Calculated properties

At the PBEsol level, AuZr3(110) surface [P4/mmm] (film 6.8 angstroms in thickness) shows a DOS near E_F (about ±0.2 eV) of 1.493 states/eV per atom.
According to HSE06, B19 PtTi(110) surface [Pmma] (film 4.7 angstroms in thickness) has a DOS near E_F (about ±0.2 eV) of 0.495 states/eV per atom.
According to PBEsol, a thin (001)-oriented layer of CuLi2Sn2 (roughly 10 Å in thickness, outermost Li sites occupied by Zn) (remark: doubtful) has a DOS near E_F (about ±0.2 eV) of 0.497 states/eV per atom.
According to HISS, Rh5W4Zn(110) surface [P4/mmm] (film 5.8 angstroms in thickness) has a DOS near E_F (about ±0.2 eV) of 0.614 states/eV per atom.
At the PBEsol level, GaHf2N(11-20) surface [R-3m] (film 7.9 angstroms in thickness) shows a DOS near E_F (about ±0.2 eV) of 0.499 states/eV per atom.
According to PBEsol, Ag3Al4(11-20) surface [R-3m] (film 4.4 angstroms in thickness) (remark: doubtful: the cells may differ in a second way, such as a distortion that only some of them made, so their differences needn't come from the stated change) has a DOS near E_F (about ±0.2 eV) of 0.239 states/eV per atom.
According to r2SCAN, Au9Ti(010) surface [C2/m] (film 6.0 angstroms in thickness) has a DOS near E_F (about ±0.2 eV) of 0.478 states/eV per atom.
According to HSE06, InPd2Pu2(100) surface [P4/mbm] (film 11.1 angstroms in thickness) (remark: not the ground state) has a DOS near E_F (about ±0.2 eV) of 0.534 states/eV per atom, a DOS spin polarization near E_F of 8.50 % and a maximum site-projected spin moment of 4.958 μB.
According to HSE06, a thin (11-20)-oriented layer of CuNbPt (roughly 9 Å in thickness, outermost Cu sites occupied by Mn) has a DOS near E_F (about ±0.2 eV) of 0.588 states/eV per atom, a DOS spin polarization near E_F of 2.40 % and a maximum site-projected spin moment of 4.302 μB.
According to WC, As3Sc2Ti [I4/mmm] has a DOS near E_F (about ±0.2 eV) of 0.439 states/eV per atom.
According to HISS, Au4Ca5Ge(110) surface [P4/mmm] (film 10.0 angstroms in thickness) has a DOS near E_F (about ±0.2 eV) of 0.472 states/eV per atom.
At the r²SCAN+SOC level, MoPdPt [Imm2] shows a DOS near E_F (about ±0.2 eV) of 0.637 states/eV per atom and a Fermi velocity averaged over the Fermi surface of 4.702 10⁵ m/s.
According to HSE06, CaIn2LaRh4(11-20) surface [P-6m2] (film 6.8 angstroms in thickness) has a DOS near E_F (about ±0.2 eV) of 0.647 states/eV per atom.
According to r2SCAN, Co2GeZn(110) surface [P4/mmm] (film 4.0 angstroms in thickness) has a DOS near E_F (about ±0.2 eV) of 0.676 states/eV per atom, a DOS spin polarization near E_F of -34.81 % and a maximum site-projected spin moment of 1.653 μB.
According to HSE06, CaMg3 [P6_3/mmc] has a DOS near E_F (about ±0.2 eV) of 0.494 states/eV per atom.
At the PBEsol level, a thin (100)-oriented layer of Cu5Pd7 (~7 Å slab cut parallel to {10-10} of the hexagonal parent structure, with Ni occupying the outermost Cu sites) shows a DOS near E_F (about ±0.2 eV) of 1.383 states/eV per atom, a DOS spin polarization near E_F of -37.88 % and a maximum site-projected spin moment of 0.863 μB.